Calculated properties

Within DD-r2SCAN, the C-B pair (C_Si–B_Si) in beta-silicon nitride in P6_3/m (net spin 2 μB at charge +1 and 1 μB at charge 0, in a metastable form at charge 0) (remark: such values missed their lab check) is found to have an emission FWHM at 0 K for electron capture in charge state +1 of 0.70 eV. Within HSE06 + transition-state theory with r2SCAN prefactors, interstitial hydrogen in amorphous indium silicon zinc oxide (In:Si:Zn = 3:1:2) (mean over samples) (remark: a learned potential made the glass; the activation energy is too high, to judge by measurements on In-Ga-Zn oxides) is found to have a log10 of the defect diffusion coefficient in cm²/s for charge state +1 at 100 °C of -17.5, a log10 of the defect diffusion coefficient in cm²/s for charge state +1 at 200 °C of -14.1, a log10 of the defect diffusion coefficient in cm²/s for charge state +1 at 300 °C of -12.0 and a log10 of the defect diffusion coefficient in cm²/s for charge state +1 at 400 °C of -10.4. Within DFT (r2SCAN), wurtzite AlN co-doped with Ga (16.7% of cation sites) and Lu (16.7% of cation sites) (stress-free, one quasi-random Al32Ga8Lu8N48 cell, uniform polarization reversal through the layered hexagonal structure) (remark: not checked against measurements) is found to have a polarization switching barrier of 247.3 meV per formula unit, a relative energy of the reversed state (initial state = 0, dopants not redistributed) of 0.4 meV per formula unit and a ferroelectric polarization Ps along c, half of the total reversal 2P_s of 122.6 μC/cm². Within rev-vdW-DF2, an antiparallel bilayer of HfS2 sliding from AbC AcB to AbC BaC stacking (under a vertical pressure of 1 GPa, sites lettered from the bottom, anions in capitals) (remark: not checked against measurements; this method probably binds layers somewhat too strongly) is found to have a potential energy barrier for sliding one layer over the other of 17.25 meV per unit cell and an area-normalised energy barrier to interlayer sliding of 1.522 meV/Å^2. Within r2SCAN with a full core hole, an O atom (of a hydroxyl; neighbours Zn at 1.96 Å (which has 4 O), Zn at 2.01 Å (4 O), In at 2.28 Å (6 O); H at 0.981 Å; 0.98 Å from the defect) at interstitial H (charge +1; as a hydroxyl; nearest metals Zn at 2.5 Å, Zn at 2.5 Å, Ga at 2.5 Å, In at 2.7 Å and In at 3.2 Å) in amorphous In-Ga-Zn-O (In:Ga:Zn = 2:1:2) (remark: such values missed their lab check; a learned potential made the glass) is found to have an O K-edge XANES onset shift (same atom, with defect minus without) of 2.55 eV and a ΔE_centroid (O K-edge XAS, relative to the same atom without the defect) of 0.70 eV. a shorted capacitor of wurtzite Al0.67Sc0.33N (0001) on Mo(110) and under Al(111) (8 cation planes thick, ordered alloy with zigzag chains of the rarer cation, bcc Mo and fcc Al strained to fit the film, abrupt single-domain model, polarized toward the top interface) was studied in TASK on r2SCAN+rVV10 geometries (remark: not checked against measurements), where its out-of-plane electric field in the film (negative when opposite to the polarization) equals 0.8 MV/cm. Within DFT (PBEsol), a single Os atom adsorbed on clean MgO(100) (remark: the same calculation in r2SCAN+rVV10 missed its lab check on metal adatoms; functionals disagree on its spin) is found to have a ΔE_ads from the free atom (negative = exothermic) of -2.005 eV. Within r2SCAN + T-matrix and Boltzmann transport, Mn on the Si site (Mn_Si) in 4H-silicon carbide (4H polytype, quasi-cubic (k) Si site, charge -1, 4 unpaired electrons, no free-carrier scattering, 1e20 defects/cm³) (remark: this method missed its lab check on dopants that give free carriers; the defect's scattering is probably a little low; leaves out scattering by the defect's spin or reorientation; rough, as its electronic state depends on the k-points; sensitive to a small gap between the defect's levels) is found to have a mean defect scattering rate of 2 THz phonons of 0.78 ns⁻¹, a mean defect scattering rate of 3 THz phonons of 5.2 ns⁻¹, a mean defect scattering rate of 4 THz phonons of 34 ns⁻¹, a mean defect scattering rate of 6 THz phonons of 230 ns⁻¹, a mean defect scattering rate of 8 THz phonons of 150 ns⁻¹ and a mean defect scattering rate of 12 THz phonons of 100 ns⁻¹. An O atom (neighbours In at 2.07 Å (which has 5 O), In at 2.08 Å (5 O), In at 2.22 Å (6 O)) in In2O3 with an amorphous structure (defect-free, quenched sample 7, 1 eV broadening, energy scale calibrated to ZnO's measured peak) was studied in r2SCAN with a full core hole (remark: such values missed their lab check; a learned potential made the glass), where its photon energy at which the O K-edge absorption cross section first reaches 0.25 Mb equals 531.00 eV, its normalized first moment of the O K-edge XAS spectrum over 528–548 eV equals 538.04 eV, its O K-edge XANES peak energy (peak 1 of 2) equals 532.9 eV and its O K-edge XAS peak position (peak 2 of 2) equals 537.2 eV. Within DD-PBE0, an O vacancy holding one H in amorphous In-La oxide (In:La = 5:1) (remark: a learned potential made the glass; not checked against measurements) is found to have a σ over sites of the H insertion energy per atom, from H2 gas into the vacancy, empty charge state 0, filled charge state +1, EF = CBM of 0.33 eV and a σ over sites of the H insertion energy per atom, from H2 gas into the vacancy, empty charge state +2, filled charge state +1, EF = CBM of 0.14 eV. an adlayer of Cp on Al-terminated D023-ZrAl3(110) (1.47 nm² cell) was studied in rev-vdW-DF2, where its Φ(θ = 4.8 nm⁻²) equals 4.06 eV and its average Bader charge per adsorbate at a coverage of 4.8 nm⁻² equals -0.84 e. interstitial O near the SiO2/Si(001) interface with 1.5% in-plane biaxial tension (8.3 Å into the Si from interface 1, bonded to 2 Si at charge 0, Fermi level at the VBM of Si, against O2 molecules) was studied in HISS (remark: one site in one model; not checked against measurements), where its defect formation energy E_f for q = 0 equals -3.12 eV.